Relaxed structures from a DFT study of Te on Sb's site at the Sb core of the 90° Shockley partial in AlSb (F-43m)

They can include metastable forms and reference structures, such as a clean host or a free molecule. Learned potentials proposed many of the starting structures, and made any amorphous part.

The defect in the dipole's cell (Al288Sb287Te, charge -2, net moment 1 μB), relaxed in r2SCAN:
576
Lattice="21.3824 -21.4636 0.0156 23.9224 21.4636 -0.0279 0 0 17.4789" pbc="T T T"
Sb 22.24 -18.343 0.027
Al 24.737 -17.434 0.025
Sb 17.036 -14.789 0.016
Sb 24.629 -14.756 0.014
Al 19.569 -13.877 0.018
Sb 11.954 -11.205 0.014
Sb 19.554 -11.192 0.013
Al 22.085 -10.291 0.01
Sb 22.134 -7.612 0.011
Al 9.379 -6.675 0.018
Al 17.098 -6.706 0.004
Al 24.66 -6.701 0.007
Sb 39.504 -4.157 0.029
Sb 9.287 -3.994 0.024
Sb 17.234 -4.028 0
Sb 24.793 -4.025 0.011
Al 4.185 -3.12 0.018
Al 19.805 -3.14 0.008
Al 27.322 -3.107 0.007
Sb 20.176 -0.478 0.008
Sb 27.629 -0.438 0.016
Al 22.711 0.444 0.012
Al 1.243 0.45 0.039
Al 30.163 0.474 0.015
Sb 38.507 3.027 0.013
Sb 23.019 3.112 0.003
Sb 30.602 3.132 -0.003
Sb 15.629 3.257 -0.008
Al 25.555 4.027 0.009
Al 41.044 3.986 0
Al 18.123 4.068 0
Sb 18.201 6.722 -0.006
Sb 25.683 6.706 -0.001
Sb 33.286 6.672 -0.015
Al 35.848 7.537 -0.008
Al 20.703 7.603 -0.008
Al 28.219 7.601 0.005
Sb 20.732 10.268 -0.01
Sb 28.264 10.284 -0.003
Al 23.233 11.179 -0.011
Al 30.798 11.176 0
Sb 23.198 13.854 -0.013
Sb 30.776 13.862 -0.007
Al 18.196 14.652 -0.002
Al 25.706 14.758 -0.011
Sb 25.596 17.433 -0.013
Al 20.552 18.314 0.009
Sb 3.795 -0.453 0.102
Sb 41.519 -0.485 0.084
Al 8.667 0.433 0.069
Al 38.919 0.362 0.147
Al 15.092 0.668 0.324
Al 12.73 0.662 1.409
Sb 13.329 -3.902 2.023
Al 33.953 0.409 1.972
Al 13.267 -6.61 2.119
Sb 35.851 -4.283 2.135
Sb 34.511 3.046 2.141
Sb 11.931 3.172 2.06
Al 7.062 4.085 2.147
Al 14.377 4.149 2.147
Al 9.472 7.648 2.118
Sb 18.467 -18.337 2.204
Al 20.98 -17.428 2.208
Sb 20.864 -14.753 2.199
Sb 28.363 -14.715 2.172
Al 15.741 -13.906 2.203
Al 23.379 -13.854 2.196
Sb 15.749 -11.2 2.191
Sb 23.35 -11.178 2.191
Sb 30.828 -11.163 2.16
Al 10.696 -10.25 2.204
Al 18.29 -10.291 2.201
Al 25.861 -10.262 2.19
Al 33.344 -10.33 2.173
Sb 33.339 -7.682 2.175
Sb 18.341 -7.6 2.206
Sb 25.906 -7.59 2.188
Sb 10.714 -7.532 2.198
Al 35.86 -6.906 2.168
Al 20.887 -6.71 2.199
Al 28.422 -6.687 2.177
Sb 5.503 -3.994 2.212
Sb 21.027 -4.03 2.209
Sb 28.545 -4.014 2.181
Al 38.284 -3.307 2.236
Al 15.975 -3.079 2.164
Al 23.577 -3.117 2.202
Al 31.068 -3.12 2.17
Al 8.029 -3.041 2.248
Sb 31.404 -0.454 2.169
Sb 23.903 -0.449 2.223
Al 19.042 0.428 2.222
Al 26.463 0.465 2.229
Al 42.835 0.465 2.186
Sb 4.603 3.119 2.192
Sb 19.29 3.102 2.186
Sb 26.808 3.133 2.196
Al 37.154 3.87 2.186
Al 21.798 4.014 2.191
Al 29.382 4.012 2.213
Sb 37.126 6.596 2.18
Sb 21.924 6.69 2.179
Sb 29.487 6.701 2.191
Sb 14.445 6.792 2.175
Al 16.962 7.596 2.177
Al 24.437 7.607 2.183
Al 32.047 7.563 2.2
Sb 16.978 10.249 2.175
Sb 24.485 10.287 2.177
Sb 32.087 10.272 2.184
Al 19.479 11.135 2.179
Al 27.005 11.195 2.18
Sb 19.452 13.796 2.184
Sb 26.986 13.877 2.178
Al 21.935 14.73 2.175
Al 29.511 14.787 2.181
Sb 21.83 17.401 2.175
Al 24.31 18.325 2.174
Sb 23.969 20.998 2.186
Sb 16.545 -0.457 2.258
Al 5.112 0.464 2.263
Sb 37.839 -0.681 2.441
Sb 7.714 -0.366 2.419
Sb 12.767 -0.409 3.941
Sb 35.221 -0.676 4.028
Sb 14.511 -7.532 4.342
Al 34.721 -3.298 4.305
Al 12.17 -3.009 4.268
Sb 15.541 3.107 4.312
Al 10.731 4.126 4.269
Sb 10.717 6.783 4.29
Sb 22.248 -18.331 4.396
Al 24.749 -17.425 4.394
Sb 17.07 -14.761 4.383
Sb 24.634 -14.75 4.381
Al 19.597 -13.862 4.386
Al 27.134 -13.84 4.372
Sb 11.96 -11.2 4.384
Sb 19.573 -11.182 4.379
Sb 27.102 -11.168 4.37
Al 22.1 -10.283 4.377
Al 29.607 -10.269 4.352
Al 14.486 -10.245 4.366
Sb 22.153 -7.606 4.376
Sb 29.634 -7.605 4.36
Al 17.076 -6.67 4.388
Al 24.676 -6.689 4.373
Al 32.147 -6.74 4.356
Al 9.459 -6.55 4.389
Sb 32.198 -4.079 4.364
Sb 39.533 -4.142 4.414
Sb 17.174 -3.981 4.399
Sb 24.825 -4.017 4.373
Sb 9.489 -3.815 4.398
Al 4.16 -3.127 4.387
Al 19.767 -3.12 4.388
Al 27.357 -3.097 4.375
Sb 3.794 -0.456 4.39
Sb 41.717 -0.471 4.391
Sb 27.748 -0.441 4.383
Al 15.268 0.418 4.415
Al 22.682 0.448 4.418
Al 39.206 0.434 4.404
Al 1.269 0.465 4.382
Sb 23.027 3.117 4.375
Sb 30.666 3.081 4.387
Sb 38.579 3.073 4.356
Sb 8.236 3.261 4.365
Al 33.287 3.883 4.385
Al 18.047 3.992 4.359
Al 25.563 4.037 4.375
Al 41.097 4.022 4.36
Sb 33.324 6.607 4.383
Sb 18.167 6.664 4.358
Sb 25.694 6.719 4.366
Al 35.865 7.546 4.366
Al 20.674 7.566 4.363
Al 28.23 7.625 4.366
Al 13.213 7.652 4.356
Sb 20.719 10.235 4.359
Sb 13.211 10.3 4.355
Sb 28.289 10.315 4.362
Al 15.733 11.117 4.361
Al 23.219 11.163 4.362
Al 30.829 11.223 4.361
Sb 15.723 13.764 4.361
Sb 23.191 13.838 4.361
Sb 30.843 13.93 4.359
Al 18.211 14.665 4.376
Al 25.695 14.749 4.361
Sb 25.582 17.423 4.362
Al 20.591 18.312 4.365
Sb 20.132 -0.458 4.467
Al 30.352 0.395 4.478
Al 8.824 0.671 4.704
Al 11.183 0.655 5.788
Sb 11.904 3.172 6.436
Sb 15.768 -11.173 6.548
Sb 30.84 -11.161 6.533
Al 33.348 -10.294 6.55
Al 28.427 -6.686 6.546
Al 13.262 -6.609 6.548
Sb 35.851 -4.165 6.546
Sb 13.316 -3.899 6.543
Al 31.067 -3.05 6.546
Al 35.497 0.376 6.546
Al 26.491 0.462 6.544
Sb 34.721 2.99 6.549
Sb 26.819 3.135 6.55
Al 14.398 4.041 6.509
Al 21.779 4.002 6.55
Al 29.388 4.024 6.543
Sb 14.429 6.711 6.525
Sb 21.915 6.68 6.548
Sb 29.487 6.71 6.545
Sb 37.18 6.656 6.547
Al 9.481 7.642 6.491
Al 16.941 7.567 6.539
Al 24.429 7.599 6.546
Al 32.046 7.571 6.543
Sb 16.972 10.226 6.539
Sb 24.479 10.277 6.546
Sb 32.086 10.278 6.543
Al 19.477 11.115 6.545
Al 26.998 11.184 6.544
Sb 19.463 13.775 6.546
Sb 26.974 13.862 6.545
Al 21.94 14.732 6.549
Al 29.496 14.764 6.537
Sb 18.466 -18.334 6.588
Al 20.982 -17.431 6.587
Sb 20.868 -14.752 6.576
Sb 28.362 -14.706 6.573
Al 15.782 -13.867 6.565
Al 23.383 -13.855 6.57
Sb 23.352 -11.177 6.564
Al 10.696 -10.251 6.566
Al 18.307 -10.282 6.562
Al 25.862 -10.261 6.552
Sb 18.356 -7.6 6.555
Sb 25.91 -7.589 6.556
Sb 33.351 -7.642 6.55
Sb 10.711 -7.535 6.57
Al 35.863 -6.816 6.553
Al 20.9 -6.711 6.558
Sb 5.477 -4.024 6.564
Sb 21.041 -4.036 6.553
Sb 28.564 -4.019 6.551
Al 38.286 -3.18 6.56
Al 7.99 -3.064 6.566
Al 23.589 -3.121 6.553
Al 15.93 -3.047 6.606
Sb 23.952 -0.458 6.563
Sb 31.781 -0.494 6.553
Sb 38.077 -0.495 6.567
Al 18.819 0.437 6.633
Al 4.896 0.455 6.623
Al 42.888 0.473 6.579
Sb 4.593 3.132 6.572
Sb 19.257 3.095 6.551
Al 37.26 3.955 6.552
Al 7.063 4.095 6.577
Sb 21.843 17.407 6.552
Al 24.324 18.334 6.555
Sb 24.039 21.016 6.575
Sb 7.383 -0.442 6.665
Sb 16.208 -0.374 6.777
Sb 11.15 -0.434 8.302
Al 11.801 -3.034 8.63
Al 30.3 0.401 8.586
Al 10.743 4.112 8.634
Al 27.119 -13.809 8.746
Sb 27.095 -11.146 8.741
Al 14.494 -10.282 8.737
Al 22.096 -10.28 8.749
Al 29.606 -10.267 8.719
Sb 14.543 -7.584 8.71
Sb 22.143 -7.602 8.749
Sb 29.633 -7.604 8.731
Al 17.1 -6.704 8.744
Al 24.67 -6.694 8.741
Al 32.145 -6.74 8.74
Sb 32.195 -4.079 8.731
Sb 39.523 -4.147 8.711
Sb 17.234 -4.026 8.738
Sb 24.808 -4.02 8.742
Al 19.804 -3.139 8.742
Al 27.339 -3.101 8.72
Sb 20.173 -0.478 8.737
Sb 27.71 -0.441 8.718
Al 22.706 0.445 8.727
Al 39.202 0.446 8.725
Sb 8.299 3.126 8.73
Sb 23.018 3.114 8.733
Sb 30.654 3.083 8.706
Sb 15.626 3.256 8.729
Al 33.277 3.879 8.704
Al 25.554 4.029 8.724
Al 18.119 4.069 8.736
Sb 33.319 6.605 8.71
Sb 18.199 6.723 8.728
Sb 25.681 6.708 8.73
Sb 10.709 6.768 8.675
Al 35.86 7.543 8.727
Al 13.214 7.621 8.707
Al 20.702 7.6 8.733
Al 28.216 7.606 8.725
Sb 13.209 10.276 8.71
Sb 20.735 10.263 8.734
Sb 28.263 10.288 8.73
Al 15.728 11.107 8.718
Al 23.234 11.18 8.732
Al 30.797 11.179 8.725
Sb 15.716 13.759 8.717
Sb 23.203 13.853 8.736
Sb 30.775 13.865 8.728
Al 18.206 14.66 8.715
Al 25.709 14.76 8.735
Sb 25.602 17.435 8.742
Al 20.581 18.308 8.733
Sb 22.239 -18.338 8.782
Al 24.737 -17.431 8.773
Sb 17.066 -14.755 8.76
Sb 24.632 -14.753 8.758
Al 19.594 -13.857 8.761
Sb 11.956 -11.201 8.754
Sb 19.568 -11.175 8.754
Al 9.378 -6.674 8.758
Sb 9.284 -3.992 8.766
Al 34.718 -3.303 8.782
Al 4.189 -3.118 8.768
Sb 41.705 -0.475 8.76
Al 8.661 0.435 8.814
Al 1.267 0.459 8.831
Sb 38.576 3.079 8.757
Al 41.096 4.027 8.754
Sb 3.811 -0.45 8.868
Sb 35.233 -0.685 9.071
Al 15.09 0.667 9.063
Al 12.729 0.662 10.149
Sb 37.833 -0.675 10.689
Sb 13.33 -3.902 10.763
Sb 11.931 3.171 10.798
Sb 20.859 -14.757 10.948
Sb 28.363 -14.716 10.914
Al 15.735 -13.915 10.943
Al 23.375 -13.857 10.941
Sb 15.746 -11.206 10.933
Sb 23.346 -11.181 10.933
Sb 30.828 -11.163 10.902
Al 10.697 -10.252 10.942
Al 18.286 -10.295 10.94
Al 25.857 -10.266 10.93
Al 33.344 -10.332 10.915
Sb 33.336 -7.684 10.921
Sb 18.338 -7.604 10.945
Sb 25.898 -7.595 10.927
Sb 10.715 -7.533 10.938
Al 35.857 -6.908 10.942
Al 20.885 -6.712 10.935
Al 28.413 -6.695 10.915
Al 13.268 -6.61 10.86
Sb 21.024 -4.032 10.942
Sb 28.522 -4.023 10.915
Al 38.285 -3.302 10.891
Al 15.976 -3.079 10.903
Al 23.574 -3.119 10.926
Al 31.04 -3.136 10.915
Sb 23.894 -0.451 10.932
Sb 31.303 -0.463 10.9
Al 26.45 0.465 10.892
Sb 4.604 3.119 10.94
Sb 19.291 3.101 10.92
Sb 26.803 3.133 10.906
Al 37.143 3.852 10.926
Al 21.8 4.013 10.924
Al 29.374 4.014 10.883
Al 7.062 4.085 10.89
Al 14.377 4.148 10.885
Sb 37.117 6.582 10.915
Sb 21.925 6.688 10.919
Sb 29.485 6.702 10.902
Sb 14.446 6.791 10.911
Al 9.472 7.648 10.86
Al 16.964 7.593 10.912
Al 24.438 7.606 10.917
Al 32.043 7.568 10.89
Sb 16.98 10.245 10.904
Sb 24.486 10.285 10.919
Sb 32.086 10.275 10.902
Al 19.478 11.14 10.915
Al 27.005 11.194 10.917
Sb 19.448 13.803 10.912
Sb 26.986 13.876 10.922
Al 21.931 14.734 10.919
Al 29.511 14.786 10.92
Sb 21.821 17.406 10.924
Al 24.302 18.328 10.924
Sb 18.46 -18.342 10.97
Al 20.975 -17.432 10.967
Sb 35.849 -4.277 10.956
Sb 5.503 -3.994 10.959
Al 8.029 -3.042 10.992
Sb 16.548 -0.458 10.994
Al 19.044 0.427 10.955
Al 33.814 0.407 11.01
Al 5.111 0.463 11.029
Al 42.784 0.454 10.986
Sb 34.486 3.026 10.957
Sb 23.935 20.998 10.962
Sb 7.713 -0.367 11.169
Sb 12.774 -0.409 12.68
Al 12.173 -3.008 13.008
Al 10.733 4.122 13.008
Sb 10.716 6.778 13.029
Sb 22.246 -18.338 13.147
Al 24.747 -17.429 13.139
Sb 17.029 -14.807 13.128
Sb 24.629 -14.755 13.125
Al 19.563 -13.89 13.129
Al 27.129 -13.846 13.114
Sb 11.957 -11.211 13.124
Sb 19.554 -11.205 13.12
Sb 27.093 -11.174 13.11
Al 14.481 -10.254 13.108
Al 22.083 -10.299 13.117
Al 29.598 -10.279 13.093
Sb 22.137 -7.62 13.115
Sb 29.614 -7.615 13.102
Sb 14.51 -7.539 13.083
Al 32.128 -6.77 13.104
Al 17.074 -6.675 13.128
Al 24.66 -6.701 13.11
Al 9.461 -6.552 13.128
Sb 32.157 -4.105 13.109
Sb 39.495 -4.134 13.112
Sb 17.174 -3.984 13.138
Sb 24.797 -4.027 13.109
Sb 9.493 -3.818 13.138
Al 34.658 -3.311 13.115
Al 4.152 -3.13 13.133
Al 19.767 -3.123 13.125
Al 27.323 -3.11 13.102
Te 34.99 -0.649 13.131
Sb 3.765 -0.46 13.146
Sb 41.431 -0.487 13.094
Sb 27.616 -0.44 13.099
Al 38.776 0.331 13.094
Al 22.687 0.445 13.143
Al 30.14 0.482 13.09
Sb 38.488 3.013 13.111
Sb 15.545 3.107 13.05
Sb 23.028 3.113 13.109
Sb 30.592 3.135 13.099
Sb 8.239 3.258 13.105
Al 18.052 3.989 13.096
Al 25.563 4.033 13.097
Al 33.188 3.988 13.112
Al 41.035 3.968 13.114
Sb 18.171 6.661 13.093
Sb 25.696 6.715 13.098
Sb 33.284 6.678 13.101
Al 35.851 7.532 13.104
Al 13.212 7.642 13.095
Al 20.676 7.569 13.102
Al 28.231 7.619 13.09
Sb 20.716 10.242 13.099
Sb 13.208 10.286 13.093
Sb 28.29 10.309 13.095
Al 15.736 11.081 13.098
Al 23.218 11.164 13.103
Al 30.828 11.222 13.088
Sb 15.727 13.72 13.102
Sb 23.184 13.841 13.106
Sb 30.845 13.929 13.094
Al 18.194 14.67 13.096
Al 25.69 14.747 13.104
Sb 25.571 17.422 13.111
Al 20.548 18.323 13.097
Sb 20.136 -0.46 13.2
Al 15.276 0.418 13.154
Al 1.226 0.453 13.156
Al 8.834 0.67 13.446
Al 11.191 0.655 14.528
Sb 11.908 3.171 15.176
Al 14.402 4.039 15.249
Al 9.477 7.631 15.23
Sb 18.432 -18.363 15.326
Al 20.955 -17.451 15.324
Sb 20.846 -14.771 15.314
Sb 28.359 -14.712 15.312
Al 15.722 -13.928 15.307
Al 23.365 -13.868 15.309
Sb 15.74 -11.218 15.288
Sb 23.338 -11.189 15.304
Sb 30.83 -11.174 15.272
Al 10.696 -10.251 15.306
Al 18.283 -10.31 15.302
Al 25.849 -10.272 15.291
Al 33.339 -10.322 15.29
Sb 33.334 -7.675 15.29
Sb 18.343 -7.622 15.295
Sb 25.889 -7.599 15.296
Sb 10.713 -7.535 15.309
Al 35.85 -6.881 15.283
Al 20.887 -6.724 15.299
Al 28.404 -6.699 15.288
Al 13.263 -6.61 15.287
Sb 35.846 -4.247 15.281
Sb 5.479 -4.032 15.301
Sb 21.03 -4.047 15.295
Sb 28.508 -4.026 15.294
Sb 13.32 -3.9 15.282
Al 38.287 -3.272 15.321
Al 7.992 -3.068 15.303
Al 23.577 -3.129 15.297
Al 31.021 -3.138 15.299
Al 15.934 -3.046 15.346
Sb 23.921 -0.464 15.31
Sb 31.29 -0.467 15.281
Al 33.828 0.346 15.301
Al 42.671 0.419 15.313
Al 26.443 0.475 15.3
Sb 34.453 2.998 15.27
Sb 4.599 3.128 15.31
Sb 19.263 3.095 15.292
Sb 26.791 3.141 15.293
Al 37.105 3.816 15.299
Al 21.787 3.999 15.29
Al 29.346 4.042 15.291
Al 7.066 4.091 15.316
Sb 37.109 6.558 15.29
Sb 14.432 6.707 15.265
Sb 21.919 6.678 15.287
Sb 29.474 6.724 15.287
Al 16.947 7.553 15.278
Al 24.436 7.592 15.286
Al 32.023 7.609 15.284
Sb 16.978 10.207 15.278
Sb 24.482 10.271 15.284
Sb 32.077 10.304 15.283
Al 19.471 11.13 15.283
Al 27.002 11.174 15.283
Sb 19.443 13.796 15.283
Sb 26.975 13.854 15.283
Al 21.922 14.743 15.287
Al 29.498 14.755 15.276
Sb 21.804 17.421 15.29
Al 24.291 18.338 15.292
Sb 23.895 21.008 15.307
Sb 37.878 -0.658 15.43
Sb 7.389 -0.447 15.4
Al 18.83 0.437 15.374
Al 4.904 0.451 15.356
Sb 16.217 -0.373 15.517
Sb 11.156 -0.435 17.039
Sb 35.167 -0.644 17.319
Sb 14.543 -7.588 17.448
Al 34.704 -3.253 17.448
Al 11.803 -3.035 17.368
Al 10.744 4.109 17.373
Sb 10.708 6.763 17.414
Al 13.213 7.612 17.447
Sb 15.72 13.723 17.446
Al 27.116 -13.812 17.483
Sb 27.09 -11.149 17.479
Al 14.49 -10.286 17.475
Al 29.601 -10.272 17.457
Sb 29.624 -7.609 17.468
Al 32.136 -6.753 17.473
Sb 32.201 -4.093 17.466
Sb 8.302 3.123 17.469
Al 33.203 3.975 17.456
Sb 13.207 10.264 17.451
Al 15.731 11.08 17.455
